Computed values

MACE-MPA-0 (machine-learned potential) run on Pu (Fm-3m) (remark: not the ground state) finished: relative energy vs. the P21/m polymorph = 235.0 meV/atom
TASK run on LaY3Ge2Mo2O16 (C2), +3% biaxial strain in the (010) plane finished: theoretical energy band gap = 2.86 eV